First-principles data

I_Te defect in a free-standing 2H-MoTe2 monolayer; HSE06 (remark: not checked against measurements); E_form of the neutral defect relative to elemental solid I and solid Te: 1.15 eV